compound, symmetry, system, theory, remark, result
Mo((CH3)3CN)2Cl2 adsorbed on Mo(110) precovered with 24.0 B per nm², -, 1.75 nm² cell, rev-vdW-DF2, an adsorbed state may be short-lived; the search may have missed a lower arrangement of the layer, longest C-N bond length within the adsorbate 1.55 Å; longest Mo-Cl bond length within the adsorbate 2.73 Å
the reaction RhCl2* → RhCl* + Cl* on Rh(100), -, -, rev-vdW-DF2, -, Rh-Cl distance in the transition state (breaking bond) 3.32 Å; magnitude of the transition state's imaginary frequency (rigid slab) 39 cm-1; net Bader charge on the adsorbate in the transition state -0.61 e; zero-point correction to the forward barrier -0.02 eV
amorphous InGaZnO_x (In/Ga/Zn molar ratio 1/2/1), -, "O atom (bonded to 1 In and 2 Ga; 3.05 Å from the defect) at an O vacancy (charge +2; the missing O was bonded to 2 In, 1 Ga and 1 Zn; nearest metals Ga at 2.1 Å, In at 2.3 Å, Zn at 2.6 Å, In at 3.1 Å and Zn at 3.3 Å)", HSE06 on r²SCAN geometries, such values missed their lab check; a learned potential made the glass, quadrupole coupling C_Q of ¹⁷O 5.90 MHz
Si-H bond cleavage of cluster SiH2(GeH3)-H (SiGe model) by HF(aq) with H3O⁺(aq), -, "3 further explicit waters, etchant at 1 mol/L, its parts already together, direct path with no adduct", r²SCAN-D4/SMD//B3LYP-D4, this method missed its lab check; the change with temperature is unreliable, "log10 of the Eyring rate per bond in s⁻¹ (80 °C, 1 mol/L of preassociated etchant) -1.3"
AlI2 + NiCl2 → AlClI2 + NiCl reaction with all species adsorbed on Al-terminated NiAl(100), -, -, rev-vdW-DF2, -, Ni-Cl distance in the transition state (breaking bond) 2.42 Å; Al-Cl distance in the transition state (forming bond) 2.53 Å; magnitude of the transition state's imaginary frequency (rigid slab) 92 cm-1; net Bader charge on the adsorbate in the transition state -3.08 e; zero-point correction to the forward barrier -0.01 eV
clean β-Ga2O3(010) surface, -, "surface O atom (bonded to 2 Ga, and to B of the adsorbate; 0.2 Å above the adsorbate-free surface's top heavy atom) beside reacted BCl3 (split into BCl2 (on Ga and O) and Cl (on Ga)), coverage 0.73 per nm²", HSE06 ΔSCF on r²SCAN+rVV10 geometries, "its lab check passed, but had no case like this; the surface is metastable, as it has a lower form; other products may be lower", "core-level O 1s binding energy (from the vacuum level of the adsorbate-free surface, calibrated to one measured line) 538.28 eV; core-level O 1s binding-energy shift (relative to the substrate's own line) 1.99 eV"
bare (0001)-oriented Ru, -, "band of the rock of CH3 bonded to three Ru (the higher in wavenumber of 2 such; one mode per cell) at the reacting site after the step OMe* → O* + CH3* (earlier: OMe is adsorbed alone), 1.0 nm² cell", r²SCAN+rVV10, such values missed their lab check in r2SCAN+rVV10; the product may have lower forms, harmonic wavenumber 479 cm-1; harmonic wavenumber with D in place of H 360 cm-1
adsorbed SiClF on the silicon-terminated (210) surface of HfSi (indexed with b < c < a), -, -, RPBE//rev-vdW-DF2, the same calculation in rev-vdW-DF2 missed its lab check, "formation energy (against HF(g), SiH4(g), HCl(g) and H2(g)) -2.10 eV"
"aqueous cleavage of the Ge-Si bond of Ge(OH)2-Si on an edge of a ten-atom cage cut from silicon and capped with H, as on a (100) face, with Si elsewhere (a cluster model of SiGe) by HF2⁻", -, "3 further explicit waters, etchant at 1 mol/L, associative path", ωB97M-V/C-PCM//B3LYP-D4, this method missed its lab check, "Gibbs energy of the reactant complex relative to the separated reactants (25 °C) 13.4 kJ/mol; Gibbs energy of the first transition state relative to the separated reactants (Ge-F forms, 25 °C) 46.3 kJ/mol; Gibbs energy of the first intermediate relative to the separated reactants (adduct, 25 °C) 31.4 kJ/mol; Gibbs energy of the second transition state relative to the separated reactants (Ge-Si breaks, 25 °C) 97.1 kJ/mol; Gibbs energy of the second intermediate relative to the separated reactants (with the bond broken and a new group on the center, 25 °C) 94.5 kJ/mol; Gibbs energy of the third transition state relative to the separated reactants (3 H transfers, 25 °C) 119.3 kJ/mol"
the first intermediate in the aqueous cleavage of the Si-N bond of Si(NH2)(OH)2-NHSiH3 (a cluster model of silicon nitride) by HF with HCl, -, "3 further explicit waters, etchant at 1 mol/L, its parts already together, associative path; at this point: adduct", B3LYP-D4/C-PCM, -, Si-N distance (bond to the leaving group) 1.723 Å; Si-F distance (new bond) 1.706 Å; angle between the new bond and the bond to the leaving group 91 degrees
As vacancy near the interface of pseudomorphic In0.5Al0.5As on In0.5Ga0.5As(001), -, "8.1 Å into the In0.5Al0.5As from interface 2, at a site bonded to 2 Al + 2 In", r2SCAN meta-GGA, one site in one model; the same calculation in HSE06 missed its lab check, effective correlation energy U (charge 0) -0.11 eV
"Al0.67Sc0.33N:Zn,O (layered hexagonal, planarity enforced, Zn = 8.33% of cations, O = 8.33% of anions)", -, "stress-free, one quasi-random Al28Sc16Zn4N44O4 cell", DFT-LDA, not checked against measurements, energy relative to the wurtzite phase 49.8 meV per formula unit
bare RuAl(110) surface, -, "surface Ru atom (bonded to H, 6 Al and 4 Ru; level with the adsorbate-free surface's top heavy atom) beside intact adsorbed (2,4-dimethylpentadienyl)(ethylcyclopentadienyl)ruthenium, coverage 1.00 per nm²", r²SCAN ΔSCF on r²SCAN+rVV10 geometries, "its lab check passed, but had no case like this; partly dissociated, with a bond stretched by over 18%; its calibration, in a metal, may not carry over", "core-level Ru 3d5/2 binding energy (from the Fermi level, calibrated to one measured line) 278.46 eV"
4H-carborundum, -, "Mg_Si-Be_Si associate, 4H polytype, charge -2, on the Si site with 4 C at 1.88 to 1.89 Å", r2SCAN meta-GGA, such values missed their lab check; the ground state's spin is unsure, "initial-state Si 2p binding-energy shift from the perfect crystal (one atom 2.7 Å from the defect's centre) -0.78 eV; initial-state C 1s binding-energy shift from the perfect crystal (one atom 3.3 Å from the defect's centre) -0.14 eV; initial-state Si 2p binding-energy shift from the perfect crystal (one atom 3.4 Å from the defect's centre, the lower in value of 2 sorts there) -0.92 eV; initial-state Si 2p binding-energy shift from the perfect crystal (mean over 2 atoms 3.4 Å from the defect's centre, the higher in value of 2 sorts there) -0.84 eV; initial-state C 1s binding-energy shift from the perfect crystal (one atom 3.4 Å from the defect's centre) -1.56 eV; initial-state Si 2p binding-energy shift from the perfect crystal (mean over 2 atoms 4.0 Å from the defect's centre) -0.84 eV"
AuAl2 (gold dialuminide), Fm-3m, "Br_i center, most stable site, Br next to 4 Al and 1 Au, host Au displaced off the lattice sites, Br taken from Br2 gas", r²SCAN+rVV10 on rescaled r²SCAN geometries, "not checked against measurements; the lowest interstitial has a host atom off its site, which may take a high barrier to reach; in the undisturbed crystal it would dissolve less, bind to vacancies much more strongly and perhaps move faster", solution energy (without zero-point energy) 2.81 eV; solution energy (with zero-point energy from r2SCAN) 2.82 eV
amorphous InGaZnO_x (In/Ga/Zn molar ratio 1/1/2), -, "In atom (with a share of the trapped electrons; neighbours O at 2.14, 2.20 and 2.21 Å; nearest metal Zn at 2.57 Å; 1.72 Å from the defect) at an O vacancy holding one H (charge -1; as H on metal; the missing O was bonded to 1 In, 1 Ga and 2 Zn; nearest metals In at 1.7 Å, Zn at 2.1 Å, Zn at 2.2 Å, Ga at 2.6 Å and Ga at 3.5 Å)", r²SCAN ΔSCF, "not checked against measurements; a learned potential made the glass; metals trap two of the electrons, and in HSE06 such forms are almost never as stable as charge +1; without the cell's charged background, about 0.2 eV higher per unit of positive charge", core-level In 3d binding-energy shift (relative to its element's mean in the defect-free film) -0.15 eV
reaction Ir(acac)(CO)2* + O* → Ir(CO)2* + CH3C(O)2CHC(CH3)O* on Ir(111) precovered with 7.4 O per nm², -, "1.61 nm² cell, acac: acetylacetonate", optB88-vdW//rev-vdW-DF2, "the same calculation in rev-vdW-DF2 missed its lab check on clean surfaces' barriers; the barrier may be far too high, as the path may not begin at the reactant's lowest pose; the barrier may be too low, as DFT didn't follow the whole path; DFT didn't follow the whole path", activation barrier from the separately adsorbed reactants 2.72 eV
single Ge adatom on uncoated TaC(100), -, -, RPBE, the same calculation in r2SCAN+rVV10 missed its lab check on barriers, hopping diffusion barrier in the easiest direction 0.495 eV
amorphous In-Zn oxide (In:Zn = 1:1), -, "In atom (bonded to 6 O at 2.10 to 2.35 Å), defect-free, quenched sample 5", r2SCAN meta-GGA, "such values missed their lab check, which had only other elements; a learned potential made the glass", quadrupole coupling C_Q of ¹¹⁵In 153 MHz; field-gradient asymmetry η 0.43
an O vacancy with added NH near the interface of amorphous ZrO2 on amorphous Al2O3, -, 0.1 Å into the amorphous Al2O3 from interface 1, r2SCAN meta-GGA, one site in one model; shallow levels aren't counted, stable charge with the Fermi level at the VBM of amorphous ZrO2 2 e; stable charge with the Fermi level at the CBM of amorphous ZrO2 0.00 e
C (carbon), Fd-3m, "Zn_C center, charge -1, spin 1/2, about C3v symmetry, nucleus: C with 4 C at 1.49 to 1.56 Å, 1.49 Å from the atom with the most spin, mean of 3 alike", DD-PBE0 on HSE06 geometries, -, isotropic ¹³C hyperfine coupling a -14.7 MHz; axial ¹³C hyperfine coupling b (A∥ = a + 2b) 1.50 MHz; net spin on the atom (in its Voronoi cell) 0.003 electrons
interstitial H near the SiO2/Al0.25Ga0.75N interfaces on both polar faces, -, "2.4 Å into the amorphous SiO2 from interface 1, the metal face, (0001), of Al0.25Ga0.75N against SiO2, bonded to 1 O at charge +1, bonded to 1 Al + 1 Si at charge -1", HISS, "one site in one model; a metastable level in HSE06; the H stays a proton, with its electrons on the stack's own atoms; its depth differs with its charge; the same calculation in HSE06 missed its lab check", transition level above valence band of Al0.25Ga0.75N (0/-1) 2.21 eV
"Gd-doped m-HfO2 (P21/c), 6.25 cat% Gd, with 1.56% compensating O vacancies", -, "clamped to the polar phase's (001) plane at +3% biaxial strain, in its own lowest orientation, one quasi-random Hf30Gd2O63 cell", HSE06 on r²SCAN+rVV10 geometries, not checked against measurements, energy relative to the polar Pca21 film -111.9 meV per formula unit
Zn2SnO4 (P4122) with 12.5% Mo substitution for Sn (1.5×10²¹ cm⁻³), -, "periodic array of neutral dopants, at the undoped r2SCAN lattice, no spin-orbit coupling", HSE06 on r²SCAN geometries, not checked against measurements, "band velocity relative to the undoped band's (corrected for the array's band folding, conduction band, at the level that one electron per dopant would reach) 0.91; spectral weight kept by the unfolded band (conduction band, at the level that one electron per dopant would reach) 84 %; share of the band on Mo (conduction band, at the level that one electron per dopant would reach) 8.1 %; share of the band on the replaced atom before doping (conduction band, at the level that one electron per dopant would reach) 3.0 %"